| compound | symmetry | case | theory | remark | result | experimental value |
|---|---|---|---|---|---|---|
| CaPb2Sb2 | P-3m1 | - | PBEsol | - | Voigt–Reuss–Hill shear modulus 5.34 GPa; isotropic Young's modulus in the Voigt–Reuss–Hill (VRH) scheme 15.30 GPa; C$_{11}$ 47.25 GPa; C$_{12}$ 44.06 GPa; C$_{13}$ 28.16 GPa; C$_{33}$ 48.59 GPa | - |
| HfSnS4 | P-4m2 | - | MACE-MPA-0 (machine-learned potential) | - | atomic volume 22.1 Å3/atom | - |
| LiFeP$_2$O$_7$ | P2$_1$, monoclinic | spins ferromagnetic | PBE | doubtful | magnetic moment 0.45 μB per atom | - |
| TiZrO$_4$ | P4/nbm, tetragonal | - | PBE | - | E$_f$ -3.22 eV atom⁻¹ | TiZrO4 (Pbcn): formation enthalpy = -2024.1 kJ/mol (298 K) |